Relaxed structures from a DFT study of these cases:
- a regular Si-Si bond with added N near the interface of SiO2 on Si(001) (model 3)
- a regular Si-Si bond near the interface of SiO2 on Si(001) (model 3)

They can include metastable forms and reference structures, such as a clean host or a free molecule. Learned potentials proposed many of the starting structures, and made any amorphous part.

A periodic cell (H6NO69Si133, net moment 1 μB), relaxed in r2SCAN:
209
Lattice="10.8886 0 0 0 10.8886 0 0.5359 0.1607 30.0152" pbc="T T T"
O 2.822 8.203 0.126
O 8.337 2.716 0.23
Si 1.667 7.116 0.588
Si 3.938 9.327 0.601
Si 1.288 1.298 0.713
Si 4.407 4.111 0.651
Si 7.462 7.381 0.739
Si 9.149 9.098 0.721
Si 7.265 1.58 0.767
Si 9.45 3.782 0.822
Si 2.823 5.422 1.831
Si 2.842 0.042 1.946
Si 8.334 5.526 1.94
Si 0.102 8.216 1.947
Si 5.587 8.217 1.906
Si 5.694 2.776 2.054
Si 8.317 10.849 2.068
Si 0.06 2.635 2.169
Si 4.236 6.771 3.23
Si 4.243 1.385 3.304
Si 1.503 4.099 3.304
Si 9.73 6.79 3.343
Si 1.469 9.573 3.32
Si 7.005 4.172 3.38
Si 6.852 9.57 3.369
Si 9.648 1.265 3.492
Si 2.867 8.157 4.602
Si 8.289 8.166 4.64
Si 5.548 0.039 4.73
Si 2.873 2.741 4.657
Si 8.311 2.737 4.729
Si 0.175 5.438 4.708
Si 5.573 5.477 4.688
Si 0.159 10.845 4.788
Si 1.523 1.377 6.048
Si 4.228 4.096 6.032
Si 1.536 6.816 6.028
Si 6.95 6.828 6.038
Si 4.191 9.518 6.023
Si 6.93 1.389 6.072
Si 9.701 4.073 6.062
Si 9.636 9.483 6.061
Si 0.162 2.712 7.42
Si 5.576 2.748 7.408
Si 8.316 5.443 7.377
Si 2.879 5.452 7.399
Si 0.133 8.137 7.386
Si 5.578 8.184 7.387
Si 2.857 10.887 7.393
Si 8.296 10.882 7.4
Si 4.214 1.376 8.737
Si 6.964 4.095 8.749
Si 1.475 9.524 8.726
Si 9.675 1.337 8.757
Si 1.532 4.072 8.759
Si 4.243 6.814 8.76
Si 9.687 6.768 8.751
Si 6.919 9.544 8.765
Si 2.89 2.723 10.132
Si 8.311 2.706 10.092
Si 5.612 5.446 10.112
Si 11.051 5.402 10.11
Si 8.301 8.14 10.061
Si 2.839 8.179 10.075
Si 5.549 10.931 10.106
Si 11.043 10.874 10.121
Si 1.543 6.765 11.438
Si 9.651 9.482 11.414
Si 4.138 9.594 11.43
Si 1.535 1.346 11.483
Si 6.901 1.41 11.463
Si 9.711 4.009 11.456
Si 4.273 4.084 11.489
Si 6.975 6.8 11.469
Si 11.008 8.081 12.735
Si 5.533 8.234 12.674
Si 8.256 10.864 12.698
Si 8.355 5.365 12.783
Si 2.949 5.466 12.834
Si 11.082 2.672 12.852
Si 5.607 2.775 12.928
Si 2.843 10.916 12.929
Si 6.853 9.566 14.047
Si 9.614 1.254 14.065
Si 9.733 6.685 14.135
Si 4.313 6.918 14.148
Si 1.395 9.431 14.117
Si 1.611 4.07 14.17
Si 4.262 1.403 14.323
Si 7.014 4.157 14.292
Si 7.884 7.756 15.096
Si 10.695 10.547 15.426
Si 8.399 2.651 15.49
Si 2.836 8.189 15.465
Si 11.141 5.383 15.553
Si 6.039 5.993 15.569
Si 5.649 10.889 15.626
Si 3.139 3.014 15.673
O 0.812 0.592 16.332
Si 10.148 3.613 16.721
N 8.168 8.232 16.744
Si 4.378 4.752 16.783
Si 4.042 9.642 16.823
Si 7.303 1.157 16.936
Si 1.833 6.588 16.854
O 2.357 2.486 17.054
Si 9.203 9.561 17.094
Si 0.827 1.935 17.23
O 3.105 5.652 17.333
H 3.145 10.624 17.493
O 8.351 10.907 17.515
Si 7.005 7.271 17.642
H 9.708 4.025 18.069
O 5.162 4.157 18.083
O 6.783 2.057 18.201
O 1.127 7.214 18.187
O 10.076 9.047 18.381
Si 5.29 8.601 18.473
O 0.454 1.405 18.703
Si 6.362 3.454 18.907
O 9.661 6.433 19.047
Si 10.712 7.682 19.02
O 7.631 4.466 19.081
Si 8.097 6.023 19.336
O 5.863 9.909 19.303
O 4.565 7.622 19.577
Si 10.944 1.275 20.246
O 5.775 3.119 20.36
O 9.336 1.146 20.507
O 11.181 8.12 20.507
Si 5.628 10.42 20.824
O 0.727 10.795 20.827
O 4.63 0.792 20.9
O 0.582 2.623 20.934
O 7.922 6.31 20.932
O 3.211 2.968 21.043
Si 4.532 7.685 21.198
Si 4.68 2.366 21.271
Si 10.98 9.432 21.441
O 7.052 10.885 21.403
O 1.587 4.978 21.531
Si 8.62 0.214 21.634
O 3.03 7.299 21.636
O 9.38 9.669 21.631
Si 1.78 3.359 21.706
O 4.966 9.186 21.652
O 5.542 6.625 21.874
Si 7.02 6.107 22.259
Si 2.34 6.082 22.44
O 7.004 4.544 22.695
O 5.191 2.571 22.795
O 0.789 9.161 22.868
O 8.801 0.917 23.073
O 1.638 2.837 23.222
O 3.521 5.256 23.182
O 7.563 6.988 23.504
Si 6.219 3.487 23.644
O 1.362 6.685 23.568
H 2.121 3.265 23.937
Si 0.627 8.048 24.026
O 9.965 7.705 24.212
O 7.223 2.515 24.448
Si 8.127 1.174 24.51
O 5.383 4.346 24.734
Si 3.968 5.113 24.717
Si 8.553 7.208 24.764
O 7.228 10.765 24.924
O 2.79 4.2 25.364
O 4.087 6.571 25.381
O 1.234 8.593 25.404
O 9.341 1.422 25.547
O 8.722 5.791 25.543
O 7.997 8.355 25.771
O 5.469 8.831 25.757
H 2.793 10.558 25.777
Si 6.917 9.55 25.958
O 0.761 2.702 26.188
Si 4.563 7.677 26.463
Si 2.129 9.439 26.452
Si 2.042 3.567 26.647
Si 10.163 2.234 26.668
O 9.348 3.597 27.014
Si 8.964 5.174 27.018
O 3.254 8.418 27.061
O 3.112 2.606 27.377
O 5.257 4.183 27.449
O 6.957 10.208 27.441
O 1.645 4.803 27.596
O 5.409 6.862 27.592
O 1.164 10.024 27.611
O 5.393 1.471 27.729
O 10.176 6.024 27.711
O 10.358 1.201 27.906
O 7.595 5.35 27.851
Si 4.569 2.826 28.034
Si 6.017 5.457 28.133
Si 6.157 0.252 28.49
Si 0.584 5.539 28.56
Si 11.029 10.781 28.602
O 9.925 9.725 29.156
O 1.372 6.75 29.279
H 7.718 7.307 29.319
O 5.089 10.209 29.275
O 7.21 0.942 29.491
O 4.428 3.099 29.625
O 10.94 4.447 29.616
H 2.326 2.364 29.693
O 5.775 5.357 29.737
O 0.902 0.344 29.951

A periodic cell (H6NO69Si133, charge -1), relaxed in r2SCAN:
209
Lattice="10.8886 0 0 0 10.8886 0 0.5359 0.1607 30.0152" pbc="T T T"
O 2.793 8.2 0.132
O 8.302 2.706 0.237
Si 1.641 7.112 0.61
Si 3.916 9.318 0.619
Si 1.28 1.308 0.731
Si 4.398 4.099 0.653
Si 9.129 9.102 0.749
Si 7.239 1.567 0.793
Si 9.409 3.78 0.834
Si 7.44 7.386 0.769
Si 2.801 5.41 1.836
Si 5.558 8.215 1.933
Si 2.82 0.038 1.964
Si 8.304 5.522 1.966
Si 0.076 8.212 1.973
Si 5.666 2.769 2.074
Si 8.289 10.844 2.1
Si 10.911 2.629 2.175
Si 4.211 1.383 3.33
Si 1.471 4.092 3.316
Si 4.202 6.766 3.252
Si 1.442 9.574 3.344
Si 6.968 4.172 3.406
Si 9.696 6.79 3.373
Si 6.82 9.567 3.403
Si 9.614 1.271 3.519
Si 2.833 8.152 4.622
Si 2.834 2.738 4.676
Si 0.141 5.429 4.726
Si 5.532 5.474 4.713
Si 8.256 8.164 4.669
Si 5.51 0.037 4.757
Si 8.272 2.739 4.752
Si 0.126 10.848 4.808
Si 1.496 6.813 6.048
Si 1.484 1.378 6.078
Si 6.893 1.39 6.097
Si 4.181 4.094 6.057
Si 9.661 4.071 6.09
Si 6.908 6.827 6.069
Si 4.152 9.513 6.051
Si 9.603 9.488 6.087
Si 5.529 2.744 7.423
Si 11.004 2.713 7.443
Si 2.832 5.449 7.418
Si 8.273 5.439 7.401
Si 10.985 8.138 7.403
Si 5.536 8.183 7.417
Si 2.812 10.877 7.413
Si 8.261 10.885 7.419
Si 9.628 1.342 8.788
Si 4.169 1.366 8.751
Si 1.471 4.084 8.784
Si 6.909 4.09 8.769
Si 4.187 6.811 8.784
Si 9.637 6.782 8.768
Si 1.436 9.515 8.759
Si 6.888 9.546 8.788
Si 2.837 2.721 10.118
Si 8.254 2.708 10.105
Si 5.554 5.443 10.117
Si 10.986 5.421 10.118
Si 8.262 8.146 10.085
Si 2.796 8.172 10.104
Si 5.51 10.924 10.105
Si 10.98 10.854 10.132
Si 4.134 9.573 11.44
Si 1.482 1.339 11.455
Si 6.846 1.401 11.476
Si 4.207 4.076 11.48
Si 9.62 4.055 11.458
Si 1.475 6.77 11.47
Si 6.913 6.8 11.475
Si 9.603 9.48 11.465
Si 5.505 8.203 12.721
Si 8.175 10.841 12.716
Si 11.013 2.709 12.754
Si 2.877 5.439 12.813
Si 8.248 5.391 12.806
Si 10.951 8.09 12.783
Si 5.54 2.773 12.891
Si 2.842 10.922 12.852
Si 9.545 1.349 13.977
Si 1.516 4.047 14.12
Si 4.235 6.869 14.139
Si 1.468 9.455 14.082
Si 6.809 9.512 14.132
Si 9.611 6.688 14.174
Si 4.222 1.393 14.269
Si 6.89 4.154 14.288
Si 10.553 10.468 15.045
Si 8.276 2.644 15.443
Si 8.269 8.17 15.382
Si 11.023 5.336 15.498
Si 2.785 8.14 15.459
Si 2.905 2.83 15.575
Si 5.653 5.715 15.612
Si 5.556 10.865 15.618
N 9.454 9.37 15.863
O 1.969 1.882 16.613
Si 9.984 3.603 16.701
O 10.801 0.222 16.775
Si 4.015 4.557 16.825
Si 1.65 6.577 16.793
Si 3.967 9.592 16.834
Si 7.165 1.19 16.914
Si 6.932 7.185 17.144
Si 0.483 1.79 17.221
O 2.804 5.546 17.367
Si 9.495 10.126 17.354
H 3.046 10.509 17.566
O 8.261 0.2 17.702
O 6.548 2.096 18.125
H 9.595 3.992 18.074
O 0.938 7.335 18.071
O 4.8 4.06 18.172
Si 5.365 8.523 18.324
O 9.864 9.129 18.556
O 0.456 1.525 18.804
Si 6.147 3.482 18.842
O 7.402 4.522 18.85
O 9.508 6.47 18.931
Si 10.566 7.698 18.998
Si 7.911 6.071 19.071
O 5.962 9.799 19.21
O 4.772 7.481 19.476
Si 10.921 1.229 20.319
O 5.747 3.171 20.365
O 9.31 1.065 20.518
O 11.095 8.027 20.497
O 7.692 6.339 20.683
Si 5.632 10.353 20.698
O 4.701 0.779 20.754
O 0.697 10.697 20.757
O 0.546 2.494 21.14
O 3.187 2.853 21.072
Si 4.537 7.623 21.078
Si 4.696 2.323 21.242
O 3.025 7.165 21.434
Si 10.954 9.355 21.423
O 7.031 10.754 21.386
O 4.839 9.17 21.484
Si 8.584 0.133 21.643
O 1.569 4.871 21.564
O 9.368 9.604 21.673
Si 1.793 3.264 21.798
O 5.509 6.681 21.953
Si 7.006 6.115 22.138
Si 2.362 6.026 22.372
O 6.987 4.554 22.602
O 5.234 2.51 22.761
O 0.815 9.125 22.826
O 8.756 0.868 23.061
O 3.54 5.231 23.149
O 1.738 2.78 23.328
O 7.712 6.959 23.333
O 1.43 6.686 23.507
Si 6.237 3.491 23.581
H 2.192 3.271 24.023
Si 0.685 8.027 24.003
O 10.037 7.663 24.241
O 7.269 2.559 24.399
Si 8.124 1.19 24.504
O 5.393 4.334 24.678
Si 3.987 5.119 24.69
Si 8.576 7.194 24.684
O 7.193 10.817 24.957
O 4.123 6.582 25.335
O 2.804 4.243 25.381
O 1.318 8.6 25.352
O 9.371 1.433 25.501
O 8.676 5.793 25.506
O 7.976 8.369 25.637
O 5.459 8.84 25.761
Si 6.91 9.556 25.947
H 2.836 10.563 25.853
O 0.779 2.723 26.193
Si 4.573 7.662 26.457
Si 2.149 9.424 26.471
Si 10.176 2.236 26.647
Si 2.065 3.577 26.664
O 9.339 3.594 26.966
Si 8.967 5.176 26.981
O 3.257 8.379 27.07
O 3.146 2.597 27.348
O 5.308 4.148 27.43
O 6.97 10.166 27.45
O 1.672 4.783 27.648
O 10.21 6.013 27.63
O 5.422 6.83 27.564
O 1.125 9.974 27.592
O 5.406 1.433 27.723
O 7.621 5.356 27.848
O 10.357 1.185 27.868
Si 4.599 2.802 28.025
Si 6.038 5.434 28.129
Si 6.162 0.215 28.504
Si 0.57 5.535 28.564
Si 11.023 10.773 28.596
O 9.914 9.744 29.18
O 1.338 6.751 29.292
H 7.692 7.312 29.348
O 5.082 10.178 29.278
O 7.202 0.916 29.506
O 4.442 3.087 29.607
O 10.86 4.46 29.596
H 2.339 2.405 29.745
O 5.774 5.338 29.726
O 0.939 0.363 29.903

A periodic cell (H6NO69Si133, charge -1), relaxed in r2SCAN:
209
Lattice="10.8886 0 0 0 10.8886 0 0.5359 0.1607 30.0152" pbc="T T T"
O 2.8 8.204 0.131
O 8.308 2.719 0.226
Si 4.394 4.1 0.634
Si 1.644 7.114 0.585
Si 3.92 9.326 0.61
Si 1.284 1.303 0.704
Si 7.446 7.394 0.748
Si 9.138 9.109 0.73
Si 7.244 1.575 0.765
Si 9.419 3.793 0.811
Si 2.807 5.418 1.822
Si 8.315 5.536 1.949
Si 5.57 8.225 1.92
Si 2.83 0.051 1.951
Si 0.087 8.22 1.954
Si 5.676 2.779 2.054
Si 8.3 10.857 2.078
Si 10.926 2.641 2.151
Si 4.214 6.774 3.233
Si 4.224 1.395 3.317
Si 1.48 4.104 3.302
Si 1.455 9.584 3.324
Si 6.982 4.181 3.383
Si 9.709 6.804 3.359
Si 6.837 9.581 3.387
Si 9.628 1.286 3.492
Si 2.851 8.168 4.61
Si 5.531 0.054 4.748
Si 2.85 2.755 4.668
Si 8.292 2.755 4.737
Si 0.158 5.45 4.719
Si 5.552 5.487 4.697
Si 8.277 8.185 4.669
Si 0.146 10.87 4.785
Si 4.204 4.112 6.046
Si 1.518 6.834 6.041
Si 4.173 9.53 6.04
Si 1.499 1.394 6.066
Si 6.915 1.411 6.087
Si 9.677 4.091 6.078
Si 6.925 6.84 6.055
Si 9.635 9.521 6.077
Si 0.137 2.734 7.442
Si 5.558 2.769 7.425
Si 2.861 5.474 7.418
Si 8.291 5.461 7.4
Si 0.133 8.175 7.404
Si 5.559 8.2 7.413
Si 2.835 10.902 7.41
Si 8.295 10.921 7.421
Si 4.194 1.391 8.747
Si 9.664 6.816 8.748
Si 9.65 1.383 8.809
Si 1.502 4.103 8.776
Si 6.932 4.117 8.783
Si 4.22 6.83 8.796
Si 1.478 9.543 8.778
Si 6.925 9.565 8.766
Si 5.561 0.06 10.093
Si 2.868 2.747 10.133
Si 11.022 5.469 10.104
Si 2.851 8.198 10.148
Si 8.283 8.162 10.092
Si 8.281 2.765 10.161
Si 5.587 5.47 10.159
Si 11.016 10.893 10.151
Si 1.512 1.379 11.48
Si 6.859 1.422 11.496
Si 4.228 4.104 11.516
Si 9.658 4.162 11.487
Si 1.498 6.791 11.486
Si 6.956 6.83 11.52
Si 9.623 9.502 11.459
Si 4.246 9.588 11.466
Si 8.192 10.856 12.739
Si 11.049 2.802 12.766
Si 10.959 8.097 12.809
Si 5.604 8.235 12.833
Si 2.923 10.94 12.844
Si 2.892 5.471 12.873
Si 8.308 5.491 12.928
Si 5.554 2.787 12.954
Si 9.56 1.395 13.903
Si 1.534 9.432 14.006
Si 1.559 4.069 14.206
Si 4.28 6.882 14.195
Si 4.197 1.427 14.34
Si 6.944 4.159 14.328
Si 6.939 9.551 14.261
Si 9.665 6.823 14.351
Si 0.297 0.183 15.025
O 1.316 1.434 15.388
Si 8.344 2.638 15.483
Si 2.787 8.147 15.501
Si 11.03 5.316 15.578
Si 5.556 10.897 15.633
Si 5.666 5.673 15.676
Si 8.395 8.338 15.701
Si 2.747 2.674 15.781
N 10.771 10.885 16.677
Si 10.097 3.49 16.757
Si 4.014 4.455 16.84
Si 1.686 6.536 16.849
Si 7.194 1.15 16.917
Si 3.987 9.611 16.855
Si 0.621 1.612 17.171
Si 6.919 7.148 17.199
Si 9.45 9.929 17.173
O 2.176 2.256 17.327
O 2.882 5.551 17.38
H 3.071 10.556 17.555
O 8.195 10.909 17.571
H 9.626 3.924 18.088
O 0.972 7.268 18.13
O 6.625 2.046 18.157
O 4.86 4.028 18.182
Si 5.356 8.511 18.363
O 9.813 8.99 18.471
O 11.14 1.387 18.755
Si 6.179 3.425 18.867
O 7.429 4.47 18.901
O 9.53 6.365 18.947
Si 10.55 7.635 18.995
Si 7.933 6.015 19.096
O 5.95 9.765 19.274
O 4.716 7.469 19.483
Si 10.832 1.169 20.277
O 5.749 3.099 20.381
O 11.037 7.985 20.506
O 9.226 1.023 20.567
O 7.687 6.335 20.696
O 4.661 0.733 20.803
Si 5.595 10.311 20.76
O 0.626 10.659 20.78
O 0.508 2.444 21.072
O 3.166 2.832 21.079
Si 4.487 7.586 21.086
Si 4.666 2.287 21.252
O 2.977 7.123 21.436
Si 10.9 9.313 21.427
O 1.522 4.825 21.549
O 4.787 9.122 21.525
O 6.974 10.702 21.492
O 9.315 9.546 21.712
Si 8.54 10.968 21.689
Si 1.737 3.209 21.751
O 5.471 6.631 21.939
Si 6.976 6.092 22.132
Si 2.313 5.974 22.358
O 6.975 4.531 22.595
O 5.199 2.495 22.777
O 0.782 9.075 22.826
O 8.753 0.812 23.11
O 3.506 5.193 23.132
O 1.66 2.737 23.293
O 7.652 6.94 23.347
O 1.392 6.628 23.51
Si 6.218 3.475 23.572
H 2.17 3.205 23.96
Si 0.651 7.975 23.992
O 10.003 7.62 24.241
O 7.251 2.549 24.401
Si 8.096 1.176 24.521
O 5.385 4.336 24.671
Si 3.968 5.099 24.663
Si 8.537 7.175 24.678
O 7.148 10.818 24.983
O 4.09 6.562 25.322
O 2.803 4.208 25.366
O 1.276 8.541 25.357
O 9.325 1.42 25.546
O 8.636 5.778 25.515
O 7.952 8.356 25.638
O 5.433 8.827 25.755
H 2.803 10.52 25.79
Si 6.884 9.539 25.943
O 0.761 2.71 26.189
Si 4.546 7.645 26.435
Si 2.123 9.392 26.435
Si 2.052 3.567 26.642
Si 10.16 2.235 26.654
O 9.339 3.598 26.99
Si 8.95 5.175 26.983
O 3.235 8.363 27.06
O 3.123 2.594 27.359
O 5.298 4.139 27.426
O 5.404 6.821 27.548
O 6.952 10.137 27.457
O 1.658 4.789 27.614
O 10.19 6.023 27.633
O 1.123 9.976 27.57
O 5.396 1.43 27.713
O 10.364 1.197 27.89
O 7.611 5.351 27.866
Si 4.585 2.797 28.014
Si 6.024 5.432 28.113
Si 6.158 0.215 28.486
Si 0.568 5.542 28.535
Si 11.031 10.771 28.58
O 9.919 9.74 29.165
O 1.343 6.754 29.272
H 7.697 7.32 29.329
O 5.077 10.195 29.28
O 7.204 0.923 29.485
O 4.44 3.079 29.604
O 10.879 4.469 29.585
H 2.333 2.391 29.708
O 5.755 5.348 29.715
O 0.948 0.337 29.902

A periodic cell (H6NO69Si133, charge +1), relaxed in HSE06:
209
Lattice="10.8886 0 0 0 10.8886 0 0.5359 0.1607 30.0152" pbc="T T T"
O 2.812 8.195 0.164
O 8.311 2.714 0.263
Si 4.407 4.109 0.645
Si 1.657 7.107 0.609
Si 3.931 9.317 0.625
Si 1.285 1.294 0.725
Si 9.145 9.105 0.746
Si 7.249 1.569 0.786
Si 9.423 3.784 0.838
Si 7.455 7.385 0.777
Si 2.82 5.417 1.843
Si 5.574 8.213 1.937
Si 2.823 0.031 1.967
Si 8.313 5.523 1.972
Si 0.088 8.209 1.969
Si 5.672 2.768 2.065
Si 8.301 10.846 2.095
Si 0.043 2.631 2.172
Si 4.219 1.382 3.319
Si 1.486 4.096 3.31
Si 4.217 6.767 3.251
Si 1.45 9.569 3.34
Si 6.975 4.168 3.396
Si 9.709 6.791 3.366
Si 6.835 9.569 3.394
Si 9.629 1.272 3.507
Si 2.844 8.151 4.617
Si 5.522 0.038 4.746
Si 2.846 2.738 4.668
Si 8.284 2.737 4.74
Si 0.154 5.433 4.718
Si 5.545 5.47 4.706
Si 8.268 8.165 4.662
Si 0.137 10.848 4.8
Si 4.193 4.092 6.046
Si 1.507 6.815 6.038
Si 4.164 9.515 6.036
Si 1.495 1.379 6.063
Si 6.904 1.39 6.082
Si 9.671 4.074 6.072
Si 6.919 6.824 6.052
Si 9.615 9.491 6.074
Si 5.543 2.742 7.414
Si 11.016 2.713 7.43
Si 8.282 5.44 7.389
Si 2.841 5.451 7.409
Si 10.997 8.14 7.395
Si 5.546 8.181 7.401
Si 2.823 10.881 7.402
Si 8.27 10.887 7.409
Si 4.181 1.367 8.739
Si 1.448 9.52 8.746
Si 9.641 1.343 8.771
Si 1.482 4.084 8.769
Si 6.921 4.09 8.756
Si 4.2 6.812 8.769
Si 9.645 6.783 8.75
Si 6.896 9.543 8.767
Si 2.847 2.722 10.113
Si 8.268 2.71 10.104
Si 5.564 5.443 10.113
Si 10.997 5.428 10.113
Si 8.263 8.14 10.077
Si 2.811 8.175 10.102
Si 5.524 10.919 10.101
Si 10.994 10.861 10.127
Si 9.605 9.481 11.445
Si 4.154 9.568 11.443
Si 1.494 1.345 11.454
Si 6.862 1.395 11.465
Si 4.214 4.08 11.475
Si 9.631 4.065 11.455
Si 1.481 6.78 11.46
Si 6.918 6.8 11.468
Si 5.517 8.195 12.741
Si 8.178 10.834 12.733
Si 11.031 2.715 12.768
Si 2.88 5.45 12.824
Si 8.255 5.397 12.82
Si 10.951 8.087 12.795
Si 5.553 2.768 12.897
Si 2.853 10.93 12.867
Si 9.556 1.356 13.978
Si 1.522 4.057 14.137
Si 1.479 9.452 14.089
Si 9.617 6.693 14.192
Si 4.242 6.865 14.158
Si 6.823 9.502 14.152
Si 4.238 1.389 14.284
Si 6.897 4.153 14.293
Si 10.588 10.502 15.118
Si 8.285 8.178 15.426
Si 8.287 2.643 15.468
Si 11.033 5.341 15.522
Si 2.791 8.14 15.492
Si 2.916 2.831 15.606
Si 5.67 5.719 15.65
Si 5.565 10.858 15.64
N 9.47 9.393 15.871
O 1.976 1.891 16.632
Si 9.996 3.608 16.72
O 10.807 0.24 16.789
Si 1.653 6.578 16.829
Si 7.166 1.193 16.936
Si 4.026 4.56 16.864
Si 3.977 9.596 16.861
Si 6.941 7.194 17.19
Si 0.5 1.808 17.264
O 2.806 5.543 17.374
Si 9.498 10.129 17.38
H 3.046 10.53 17.551
O 8.268 0.206 17.703
O 6.55 2.116 18.114
H 9.594 4.009 18.082
O 0.933 7.339 18.083
O 4.814 4.065 18.193
Si 5.367 8.54 18.369
O 9.864 9.119 18.554
O 0.449 1.521 18.825
O 7.411 4.528 18.843
Si 6.159 3.487 18.871
O 9.516 6.474 18.944
Si 10.573 7.701 19.031
Si 7.929 6.063 19.113
O 5.952 9.826 19.22
O 4.783 7.494 19.498
Si 10.932 1.247 20.359
O 5.767 3.162 20.38
O 9.325 1.087 20.548
O 11.108 8.056 20.507
O 7.708 6.32 20.707
Si 5.639 10.37 20.725
O 4.707 0.789 20.773
O 0.711 10.716 20.778
O 0.569 2.529 21.131
O 3.204 2.876 21.069
Si 4.552 7.634 21.11
Si 4.701 2.331 21.265
Si 10.967 9.377 21.449
O 7.049 10.764 21.379
O 3.044 7.176 21.45
O 4.855 9.181 21.497
O 1.591 4.89 21.58
Si 8.594 0.147 21.667
O 9.381 9.623 21.677
Si 1.815 3.286 21.807
O 5.538 6.699 21.965
Si 7.023 6.115 22.174
Si 2.375 6.044 22.396
O 6.984 4.558 22.627
O 5.237 2.52 22.776
O 0.823 9.142 22.844
O 8.753 0.87 23.084
O 3.552 5.255 23.17
O 1.763 2.777 23.323
O 7.744 6.958 23.35
O 1.439 6.709 23.516
Si 6.236 3.494 23.605
H 2.195 3.264 24.031
Si 0.698 8.045 24.025
O 10.054 7.683 24.265
O 7.265 2.558 24.414
Si 8.12 1.193 24.526
O 5.388 4.332 24.698
Si 3.987 5.12 24.711
Si 8.598 7.206 24.706
O 7.192 10.822 24.975
O 2.8 4.236 25.381
O 4.121 6.574 25.37
O 1.337 8.622 25.364
O 9.363 1.44 25.521
O 8.701 5.81 25.529
O 7.984 8.38 25.646
O 5.469 8.829 25.77
H 2.853 10.586 25.874
Si 6.912 9.557 25.954
O 0.783 2.714 26.2
Si 4.579 7.664 26.473
Si 2.168 9.441 26.482
Si 10.18 2.24 26.655
Si 2.063 3.575 26.664
O 9.359 3.603 26.985
Si 8.977 5.181 26.997
O 3.271 8.393 27.084
O 3.146 2.61 27.363
O 5.317 4.15 27.449
O 6.959 10.168 27.459
O 1.662 4.78 27.645
O 5.425 6.833 27.585
O 1.143 9.981 27.61
O 10.206 6.018 27.671
O 5.402 1.442 27.754
O 10.363 1.185 27.877
O 7.626 5.359 27.857
Si 4.597 2.812 28.034
Si 6.046 5.439 28.133
Si 6.166 0.222 28.509
Si 0.58 5.533 28.57
Si 11.029 10.775 28.595
O 9.925 9.739 29.187
O 1.362 6.737 29.307
O 5.1 10.19 29.309
H 7.71 7.302 29.361
O 7.212 0.917 29.512
O 4.428 3.106 29.618
O 10.888 4.469 29.626
H 2.369 2.375 29.743
O 5.788 5.343 29.736
O 0.921 0.36 29.923
